DFT results

At the rev-vdW-DF2 level, the reaction SiHCH3* → SiCH3* + H* on Cu(111) (remark: not checked against measurements) shows a reaction energy (each species adsorbed separately) of -0.07 eV.
At the optB88-vdW//rev-vdW-DF2 level, the formation of RuO* and hfac* from RuO(hfac)* on the Ru(0001) substrate (hfac: hexafluoroacetylacetonate) (remark: this method puts whole depositions too far uphill) shows a reaction energy (each species adsorbed separately) of 0.12 eV.
At the RPBE//rev-vdW-DF2 level, the reaction Ti(N(CH3)2)2Cl2* → Ti(N(CH3)2)Cl2* + N(CH3)2* on N/Ti-terminated TiN(100) (remark: this method puts whole depositions too far uphill) shows a reaction energy (each species adsorbed separately) of 0.57 eV.
According to r2SCAN+rVV10//rev-vdW-DF2, the decomposition of surface-bound NH₂N to surface-bound NHN and hydrogen adatom on W(110) (remark: not checked against measurements) has a reaction energy (each species adsorbed separately) of -0.77 eV.